- CuCrHfS4 in P2: r²SCAN mean atoms-in-molecules (AIM) basin volume for Cu 12.4 Å³, mean atoms-in-molecules (AIM) basin volume for Cr 9.7 Å³, mean atoms-in-molecules (AIM) basin volume for Hf 12.0 Å³, mean atoms-in-molecules (AIM) basin volume for S 23.9 Å³
- Ba3GdIrO6 in R-3c: r²SCAN modulus of the Gd atomic spin moment with SO coupling 6.82 μ_B
- C2H18MnN2O12S2 in P-1: r2SCAN+U+rVV10 effective mass of holes at 8° to the b-axis 18 m0
- NbCo4Ga3 in R-3m: r²SCAN modulus of rigidity (G) 81.9 GPa, Young's modulus (Y) 214 GPa, Poisson's ratio ν 0.31, calculated density 9.03 g cm⁻³, bulk modulus −V(∂P/∂V) 185 GPa, A^U 0.35
- Sr4MnTi3O12 in Im-3m: r2SCAN+U V/N 11.7 A^3/atom
- KZnBi in P6_3/mmc: r2SCAN+rVV10 L* (CIELAB colour) 70, colour parameter a* -1, CIE b* -3, chroma C* 3
- Y2Ru2Zn2C in C2/m: r²SCAN R at λ = 450 nm 54 %, R at λ = 550 nm 54 %, R at λ = 633 nm 51 %, R at λ = 650 nm 51 %
- Ba3Ag3Al in C2/m: r²SCAN resistivity × MFP, worst axis 52.1 ×10⁻¹⁶ Ω m²